Computed values

RPBE on r²SCAN geometries gives Zn on Ta's site in amorphous TaC (mean over sites) (remark: not checked against measurements; a learned potential made the glass; only 1 site gave a value; sites were chosen for an easy hop of the host's atom) a vacancy exchange barrier with a neighboring Ta vacancy of 1.05 eV.
PBE0-D3(BJ) gives the gas-phase reaction ZnHBr → ZnBr + H a bond dissociation enthalpy (BDE) at 298 K of 313.4 kJ mol⁻¹ and a ΔS(298 K, 1 bar) for the reaction of 115 J/(mol K).
r²SCAN+rVV10 gives the perovskite compound SrSnO3 ((110) film at -2% biaxial strain, space group Pnma, pseudocubic axes a ≤ b) (remark: not checked against measurements) a lattice parameter a of 4.031 angstrom, a b lattice parameter of 4.031 angstrom, a cell parameter along the c axis of 3.957 angstrom, a cell volume per formula unit of 64.26 Å^3, an average bond angle at anions shared by neighboring octahedra of 157.1 ° and a maximum deviation of the cell angles from 90° of 2.1 °.
ωB97M-V/SMD//B3LYP-D4 predicts that the aqueous cleavage of the Si-N bond of Si(NHSiH3)3-NH2 (a cluster model of silicon nitride) by water (helped by acetic acid) (3 further explicit waters, etchant at 1 mol/L, associative path) (remark: this method missed its lab check; ωB97M-V's Si-N barriers are far below those from measured etch rates) has a free energy of activation ΔG_act (25 °C, max. rise from reactants or any prior minimum) of 39.3 kJ mol⁻¹, a log10 k (Eyring, per bond, k in s⁻¹, 25 °C, 1 M etchant) of 5.9 and an Eyring log(k2/M⁻¹ s⁻¹) per bond at 25 °C and infinite dilution of 6.6.
binary-encounter-Bethe (BEB) theory on Hartree-Fock orbitals with an ωB97M-V threshold predicts that gaseous TaHCl3 (name: trichlorohydridotantalum) (remark: not checked against measurements; Hartree-Fock's electronic state may differ from DFT's) has a total EI cross section (8 eV) of 0.0154 Å², a total EI cross section (10 eV) of 0.222 Å², a total EI cross section (12 eV) of 0.414 Å², a total EI cross section (15 eV) of 1.46 Å², a total EI cross section (20 eV) of 4.98 Å² and a total EI cross section (30 eV) of 9.40 Å².
HISS + transition-state theory with r²SCAN prefactors predicts that missing oxygen atom in amorphous In-Ga-Zn oxide with In, Ga and Zn in the atomic ratio 1:3:6 (154-atom sample no. 8) (remark: a learned potential made the glass; not checked against measurements) has a log10 D (cm²/s) at 100 °C, q = +2 of -16.9, a log10 D (cm²/s) at 200 °C, q = +2 of -13.6, a log10 D (cm²/s) at 300 °C, q = +2 of -11.5 and a log10 D (cm²/s) at 400 °C, q = +2 of -10.0.
RPBE + dilute-defect thermodynamics predicts that interstitial Rh (Rh_i) in Rh2Si (space group Pnma, No. 62) (Rh-Rh dumbbell on Rh's site, oriented about ⟨010⟩) (remark: not checked against measurements) has an effective defect formation energy E_f,eff from the local Arrhenius slope of concentration at 300 °C, stoichiometric compound of 3.86 eV, an effective defect formation energy E_f,eff from the local Arrhenius slope of concentration at 300 °C, off-stoichiometric with 0.2 at.% excess Rh of 3.41 eV and an effective defect formation energy E_f,eff from the local Arrhenius slope of concentration at 300 °C, off-stoichiometric with 0.2 at.% excess Si of 4.71 eV.
optB88-vdW//rev-vdW-DF2 gives C-H bond scission in adsorbed CH to give C* + H* on Al/Rh-terminated RhAl(110) (remark: not checked against measurements) a reaction energy with each species adsorbed separately of 0.64 eV.
HSE06-D3//r²SCAN+rVV10 predicts that O2 adsorbed on bare β-Si3N4(0001) (coverage 0.67 per nm², intact) (remark: not checked against measurements; the surface is metastable, as it has a lower form; at best metastable, as a reacted form is lower in r2SCAN+rVV10) has an Ead (negative values indicate attraction to the surface) of -1.10 eV.
rev-vdW-DF2 gives Ru(C2H4)Cp(CO)2 adsorbed on Ru(10-15) (remark: this method missed its lab check; some starts fell apart, so it may be short-lived) a formation energy taking Ru(s), CH4(g), H2O(g) and H2(g) as the reference states of 6.82 eV.
r²SCAN+rVV10//rev-vdW-DF2 predicts that layer of F adatoms on the Si-terminated (111) surface of CoSi2 (1.12 nm² cell) (remark: not checked against measurements; lies above a mixture of thinner and denser layers in rev-vdW-DF2) has an integral formation energy per adsorbate at 3.6 nm⁻², referred to gaseous F2 of -4.12 eV and an integral formation energy per adsorbate at 5.4 nm⁻², referred to gaseous F2 of -4.16 eV.
PBE0-D3(BJ)/SMD//B3LYP-D4 with no outer waters predicts that the aqueous-phase ligand exchange [Ni(H2O)6]²⁺ + C2H3N4⁻ → [Ni(C2H4N4)(OH)(H2O)4]⁺ + H2O (ligand, in any protonation state: 3-amino-1,2,4-triazole) (remark: the same calculation in ωB97M-V/SMD missed its lab check; the method's mean absolute error on like measurements is 8.8 log units) has a log K for binding at 25 °C of 11.7.
HSE06 on r²SCAN geometries predicts that a Ga atom (bonded to 5 O; to 4 O without the defect; 3.51 Å from the defect) at interstitial H (charge -1; as a hydroxyl; nearest metals Zn at 2.3 Å, Zn at 2.6 Å, Zn at 2.6 Å, In at 2.7 Å and Zn at 2.9 Å) in InGaZnO4 (amorphous, quench rate = 3 K/ps) (remark: such values missed their lab check; a learned potential made the glass; metals trap two of the electrons, and in HSE06 such forms are almost never as stable as charge +1; includes a lasting rearrangement of the glass) has a ⁷¹Ga QCC (C_Q) of -9.0 MHz.
DFT-HSE06 gives a C vacancy (V_C) in C (space group Fd-3m, No. 227) (net spin 2 μB at charge 0 and 3 μB at charge -1, in a metastable form at charge 0) (remark: such values missed their lab check) a photoluminescence linewidth at 0 K for recombination of a conduction-band electron with the defect in charge state 0 of 0.20 eV and a PL FWHM (0 K, hole capture, initial charge -1) of 0.22 eV.
r²SCAN+rVV10 gives P42/nmc tetragonal ZrO2 containing 3.12% magnesium and 6.25% niobium on the metal sites (stress-free, one quasi-random Zr29Nb2MgO64 cell) a Q_Bader(Nb), mean of 2.84 e, a Q_Bader(Zr), mean of 2.70 e, a Q_Bader(Mg), mean of 1.77 e and a Q_Bader(O), mean of -1.34 e.
r²SCAN+rVV10 predicts that a Si dangling bond (backed by two O and one Si) near the interface of SiO2 on Si(001) (model 2) (0.9 Å into the amorphous SiO2 from interface 1, total charge 0, reaction: Si-H + HF → Si-F + H2) (remark: one path at one site in one model; not checked against measurements) has a ΔETS relative to a lone neutral passivated DB and HF gas of 0.94 eV, a relative energy of the final state (zero = neutral passivated site alone + HF gas) of -1.64 eV and a reaction energy from isolated reactants to isolated products of -1.52 eV.
rev-vdW-DF2 on r²SCAN+rVV10 geometries gives a lone ruthenium (Ru) atom on free-standing pristine monolayer h-BN, lattice stretched 4% in both in-plane directions (remark: the same calculation in r2SCAN+rVV10 missed its lab check) an adsorption energy at the most stable site, relative to the isolated atom (positive = bound) of 1.52 eV and a saddle-point energy for passing through, measured from the free-atom limit of 2.85 eV.
RPBE + dilute-defect thermodynamics gives Ru2Si (space group Pnma) (0.2 at.% excess Ru) (remark: the same calculation in r2SCAN missed its lab check on diffusion in compounds) an effective Arrhenius activation energy at 300 °C for vacancy-mechanism diffusion along [010] via V_Ru, vacancy formation included of 3.11 eV, an effective Arrhenius activation energy at 300 °C for vacancy-mechanism diffusion along [010] via V_Si, vacancy formation included of 3.33 eV and an effective activation energy for diffusion via Ru interstitials along the b axis at 300 °C (formation + migration) of 3.96 eV.
DFT-r2SCAN predicts that GaN in the NaCl (B1) structure containing 12.5% magnesium and 12.5% titanium on the metal sites (stress-free, one quasi-random Ga36Mg6Ti6N48 cell) (remark: the same calculation in r2SCAN+rVV10 missed its lab check) has an energy referenced to the wurtzite polymorph of 584.4 meV per formula unit.
r²SCAN on HSE06 geometries predicts that vanadium at an interstitial site in Si (charge +2, spin 3/2, about Td symmetry, nucleus: Si with 4 Si at 2.36 to 2.42 Å and 1 V at 2.76 Å, 2.76 Å from the atom with the most spin, mean of 6 alike) has a net spin within the atom's Voronoi cell of 0.073 electrons.
ωB97M-V//ωB97X-D3(BJ) predicts that the gas-phase ion-pair formation e⁻ + Ta(O)H2 → Ta(O)H⁺ + H⁻ + e⁻ (remark: not checked against measurements; a ground state's spin is unsure) has a 0 K thermochemical threshold energy of 10.30 eV.
HISS predicts that Mo on Hf's site in monoclinic HfO2 (space group P21/c) (net spin 2 μB at charge -2 and 1 μB at charge -3) (remark: one charge is never the lowest (negative U); one charge would lose its carrier to a band; such values missed their lab check) has a reorganisation energy λ for q = -2, starting at the q = -3 equilibrium geometry of 1.56 eV, a Huang-Rhys parameter for charge state -2, from the relaxed geometry of charge state -3 of 56, an energy of the effective phonon mode at charge -2, 1D configuration coordinate for the -2/-3 transition of 24 meV and an energy of the effective phonon mode at charge -3, 1D configuration coordinate for the -2/-3 transition of 25 meV.
ωB97M-V//ωB97X-D3(BJ) predicts that gaseous Ni(EtCp)2 (name: bis(ethylcyclopentadienyl)nickel) (remark: the singlet is spin-contaminated, so the true gap is probably about twice this) has a singlet–triplet splitting ΔEST (singlet minus triplet, no ZPE) of 0.44 eV.
transition-state theory on rev-vdW-DF2//r²SCAN+rVV10 gives the reaction SiHCl3 → SiCl3* + H* on dried amorphous SiO2, with strained, exposed Si and 1.4 free OH per nm² (1.45 nm² cell, gas at 10 Pa) (remark: this method missed its lab check on sticking probabilities; one patch of a glass that a learned potential made; the product can fall back, so it assumes a further step that takes 1 s; the slab has a lower form) a base-10 logarithm of the per-site net rate in s⁻¹ at 150 °C, assuming no competing reactions of -3.3, a base-10 logarithm of the per-site net rate in s⁻¹ at 250 °C, assuming no competing reactions of -2.8, a base-10 logarithm of the per-site net rate in s⁻¹ at 350 °C, assuming no competing reactions of -2.5 and a base-10 logarithm of the per-site net rate in s⁻¹ at 450 °C, assuming no competing reactions of -3.5.
r²SCAN-D4//ωB97X-D3(BJ) gives WH → W + H (gas phase) (remark: not checked against measurements; a ground state's spin is unsure) a BDE at 0 K of 2.80 eV.
HISS predicts that an Ag dopant on a Zn site (Ag_Zn) in ZnO (net spin 1 μB at charge 0 and 0 μB at charge -1) (remark: such values missed their lab check) has a photoluminescence linewidth at 0 K for recombination of a conduction-band electron with the defect in charge state 0 of 0.52 eV and a PL FWHM (0 K, hole capture, initial charge -1) of 0.44 eV.
RPBE//r²SCAN+rVV10 predicts that the reaction SiHCl3(g) → SiHCl2* + Cl* (dissociative adsorption) at the two atoms of one dimer (bare Si and bare Si) on Si0.5Ge0.5(001)-(2×1):H, with the reaction site excluded from the H coverage (2.46 nm² cell) (remark: r2SCAN+rVV10 missed its lab check on barriers; one random arrangement of the alloy) has a forward reaction barrier from the adsorbed state of 0.18 eV, an apparent barrier referenced to separated reactants of 0.46 eV, a ΔE‡_rev of 1.92 eV and an effective energy barrier (largest climb from any state to any later state on the path) of 0.46 eV.
rev-vdW-DF2 predicts that the reaction SiClI2* → SiI2* + Cl* on Si-terminated ZrSi2(021) (axes c < a < b) (remark: the saddle has no imaginary mode on a rigid slab; the surface itself rearranges; the saddle is mainly another motion than the bond's breaking) has a breaking Cl-Si bond distance at the TS of 2.37 angstrom, a q_Bader(ads) at the TS of -0.69 e and a zero-point energy correction to the forward activation energy of -0.02 eV.
DFT-r2SCAN gives O vacancy in amorphous In–Zn–O with a cation ratio In:Zn of 2:1 (168-atom sample no. 8) (remark: a learned potential made the glass; not checked against measurements; the RPA puts such levels lower in energy) an EC − ε(+2/0) with each charge state at its lowest-energy site of -0.98 eV.
r²SCAN-D4//ωB97X-D3(BJ) predicts that the gas-phase dissociative ionization e⁻ + Ge(dmamp) → Ge⁺ + dmamp + 2 e⁻ (dmamp: 1-dimethylamino-2-methyl-2-propoxo) (remark: not checked against measurements) has a 0 K thermochemical threshold energy of 12.03 eV.
a mean-field microkinetic model on r²SCAN+rVV10//rev-vdW-DF2 (worse than guessing on published processes) predicts that thermal ALD of PtSi on Si-terminated PtSi(011) (axes b < a < c) from Pt(PF3)4, then Si2H6 (doses: 10 Pa for 2 s then 100 Pa for 10 s, with 5 s purges) (remark: this model missed its lab check; growth from the precursor alone may be false; its growth probably isn't truly self-limited; saturation is unsure, as dense layers rebuild the surface; no growth of PtSi; that may be false, as this functional puts deposition too far uphill) has a net number of Pt atoms deposited per unit area per cycle at 100 °C of 0.00 atoms/nm², a net number of Si atoms deposited per unit area per cycle at 100 °C of 0.00 atoms/nm², a net number of Pt atoms deposited per unit area per cycle at 200 °C of 0.00 atoms/nm² and a net number of Si atoms deposited per unit area per cycle at 200 °C of 0.00 atoms/nm².
DFT-HSE06 predicts that Fe at an interstitial site (Fe_i) in 4H-SiC (4H polytype, charge 0, spin 1, about C3v symmetry, nucleus: Si with 4 C at 1.85 to 2.05 Å and 1 Fe at 2.21 Å, 2.21 Å from the atom with the most spin, mean of 3 alike) has a net spin within the atom's Voronoi cell of 0.005 electrons, a Ns↑ − Ns↓ in the atom's PAW sphere of -0.003 electrons, a p-projected spin magnetization within the atom's PAW sphere of -0.004 electrons and an integrated d spin density inside the atomic PAW sphere of 0.005 electrons.